When La2Ag3Ni (Pmm2) is calculated with PBEsol, the density of states within about 0.4 eV of the Fermi level is 0.706 states/eV per atom. We ran r2SCAN on Ti<sub>2</sub>Nb<sub>4</sub>CN<sub>5</sub> (No. 1) and found that its density of states within about 0.4 eV of the Fermi level is 0.418 states/eV per atom. When Ti<sub>3</sub>Pd<sub>4</sub>Ag (No. 51) is calculated with r2SCAN+D3(BJ)-ATM, the density of states within about 0.4 eV of the Fermi level is 0.708 states/eV per atom, the spin polarisation near the Fermi level is 18.06 % and the largest spin moment on one atom is 0.694 μB. When a neutral Rh vacancy in Rh2PdSb (I4/mmm) (32-atom cell, from the pure elements) is calculated with PET-OMat-S (machine-learned potential), the formation energy is 0.2 eV.